Computed values

Sr3Au in #123 by r²SCAN -> product of resistivity and electron mean free path along the least favourable axis 42.7 ×10⁻¹⁶ Ω m²
CaV4O10 in Pmm2 by r²SCAN -> magnetic moment 0.13 μB/atom
ZrFe in Pm-3m by r²SCAN -> width of the magnon spectrum 416 meV, highest magnon speed 65 km s⁻¹
Rb2As3 in #69 by HSE06+SOC -> ratio of electrical conductivity to relaxation time at 600 K without doping 0.00072 ×10¹⁸ per Ω m s, ratio of electrical conductivity to relaxation time at 900 K without doping 0.027 ×10¹⁸ per Ω m s
GdCuO2 in R-3m by r²SCAN+SOC -> orbital moment μL of Gd for spins parallel to [−0.03 −0.07 1] 0.020 Bohr magnetons, Gd orbital moment for magnetization along the a axis 0.017 Bohr magnetons
DyCuSn in #186, neutral missing Sn atom, Sn-rich conditions by r²SCAN (remark: ends as Cu on Sn's site beside a vacancy of Cu) -> formation enthalpy 2.78 eV
full-Heusler YbNi2Sn by r²SCAN -> mean Yb Bader volume 13.8 Å³, mean Ni Bader volume 15.3 Å³, mean Sn Bader volume 20.7 Å³
Ba2SrIr in #63, 193Ir nuclear gamma resonance (NGR) spectrum by r²SCAN+rVV10 -> δ(Ir) relative to metallic Ir 2.36 mm/s, ΔEQ(Ir) -0.40 mm/s, main component Vzz of the EFG tensor at Ir -2.35 ×10²¹ V/m², Ir-site field-gradient asymmetry parameter 0.84
Cu2AgAu in #8 by r²SCAN -> main component Vzz of the EFG tensor at Au 6.66 ×10²¹ V/m², Au-site field-gradient asymmetry parameter 0.61, Au NQCC (absolute value) 88.1 MHz, highest-frequency Au NQR line 46.7 MHz
Y2MnNi2 in #71 by r²SCAN+SOC -> orbital moment μL of Y for spins parallel to [0 −0.15 1] -0.005 Bohr magnetons, orbital moment μL of Mn for spins parallel to [0 −0.15 1] 0.013 Bohr magnetons, orbital moment μL of Ni for spins parallel to [0 −0.15 1] 0.026 Bohr magnetons, orbital moment μL of Y for spins parallel to [0 1 0.07] -0.001 Bohr magnetons, orbital moment μL of Mn for spins parallel to [0 1 0.07] 0.011 Bohr magnetons, orbital moment μL of Ni for spins parallel to [0 1 0.07] 0.023 Bohr magnetons
SnVSe2 in #194 by r²SCAN+SOC -> Se orbital moment for magnetization along the a axis 0.002 Bohr magnetons, μ_orb of V (spins ∥ [120]) -0.002 Bohr magnetons, μ_orb of Se (spins ∥ [120]) 0.002 Bohr magnetons
RbPtPb in #12 by r²SCAN -> visible light transmittance of a 10 nm film 45 %
NiPt3 in #187 by r²SCAN -> magnetic moment 0.45 μB/atom
amorphous Al3O3N, interstitial Ag, mean over sites by HSE (remark: this method failed its lab check in oxides; a learned potential made the glass; only 2 of 6 sites gave a value) -> U_eff (q = +1) 3.35 eV
TaVSe3 in C2/m by r²SCAN -> antiferromagnetic ordering temperature 92 K
Bi2Se3 monolayer/TaC(100) interface by r²SCAN+rVV10 with HSE06 band edges (remark: the sheet didn't stay whole; this method failed a lab check: a barrier's change between two contacts, against spectra) -> Schottky barrier height for electrons -1.037 eV
Fe3Ge in #59 by r²SCAN+SOC -> magnetic anisotropy constant K 0.39 MJ/m³, magnetocrystalline anisotropy energy 0.040 meV per magnetic atom, μ₀H_K 0.54 T, magnetic hardness parameter κ 0.38, theoretical maximum energy product 559 kJ/m³
NbCoRh2 in #123 by r²SCAN+SOC -> m_orb(Rh) for M ∥ c 0.008 Bohr magnetons, Rh orbital moment for magnetization along the a axis 0.005 Bohr magnetons
CaAuGaAl in #12, 197Au nuclear gamma resonance (NGR) spectrum by r²SCAN -> ΔEQ(Au) -0.95 mm/s, main component Vzz of the EFG tensor at Au -8.19 ×10²¹ V/m², Au-site field-gradient asymmetry parameter 0.74
MnIrZn2 in I4/mmm, 193Ir Mössbauer spectrum by r²SCAN -> ΔEQ(Ir) 0.41 mm/s, main component Vzz of the EFG tensor at Ir 2.65 ×10²¹ V/m², Ir-site field-gradient asymmetry parameter 0.00
BiSiSe3 in #148, H in an interstitial position by DD-RSH-CAM -> (+1/-1) charge transition level above the VBM 0.69 eV, (+1/-1) charge transition level below the CBM 0.70 eV
Y2MnPt9 in #123 by r²SCAN+SOC -> m_orb(Mn) for M ∥ c 0.028 Bohr magnetons, Mn orbital moment for magnetization along the a axis 0.024 Bohr magnetons
LaPdAu2 in #63, 197Au nuclear gamma resonance (NGR) spectrum by r²SCAN -> ΔEQ(Au) -0.66 mm/s, main component Vzz of the EFG tensor at Au -5.49 ×10²¹ V/m², Au-site field-gradient asymmetry parameter 0.95
EuBi2S4 in #62 by r²SCAN+U -> Weiss temperature 5.2 K